## BaGa4Al3 in P4/mmm
vdW-DF-C09 results
DOS within ~0.2 eV of EF: 0.295 states/eV per atom

## Ta3Cr in P4/mmm, on the lattice of Ta3W
rSCAN results
remark: doubtful: the cells may be in different spin or electronic states, so their differences needn't come from the stated change
magnetization M: 0.40 μB per atom

## SnPb3STe3 in Pmm2
HSE06 results
remark: doubtful
hole effective mass mh* harmonically averaged over directions: 0.121 m0

## thallium lithium copper bromide (TlLiCu2Br4) in I222
PBEsol results
S-wave velocity of the polycrystalline material: 1.076 km s⁻¹
ΘD (elastic): 120.2 K

## Pt3Au2 in R-3m, +3% shear strain between [11-20] and [0001]
HSE06 results
calculated bandgap: 0.00 eV

## Nb2CN in Pmma
PBEsol results
resistivity ρ at 300 K: 22.0 μΩ cm

## NbPt3 intermetallic in Pm-3m
RPA@r2SCAN results
ΔHf: -0.56 eV per atom

## LiSc2O3H in Immm
r2SCAN results
hole effective mass mh* harmonically averaged over directions: 0.744 m0
shear modulus (VRH average): 111.0 GPa
Young's modulus E in the Hill approximation: 273.4 GPa
VRH Poisson's ratio: 0.232
longitudinal sound speed in the polycrystalline material: 8.929 km s⁻¹

## spinel CdAl2O4, strained +4.5% in shear between [110] and [001]
r2SCAN results
energy relative to the unstrained structure: 7.020 meV atom⁻¹
shear stress τ: 4.777 GPa

## Ag2CdSnSe4 in I-42m, +1.5% biaxial strain in the (110) plane
PET-OMat-S (machine-learned potential) results
minimum optical phonon frequency ω_min at the Γ point (imaginary modes negative): 31.39 cm^-1

## scandium zirconium gallium carbide (Sc2ZrGaC) in P4/mmm
LDA results
DOS within ~0.2 eV of EF: 0.387 states/eV per atom

## SnGeO2 in P21
HSE06 results
maximum phonon frequency at Γ (simulation cell): 514.8 cm^-1
formation energy referenced to the P213 phases of SnO and GeO: -8.221 meV atom⁻¹